HISS predicts that MgCd2Se2Te (space group #8) has an atomic volume of 29.9 Å^3/atom.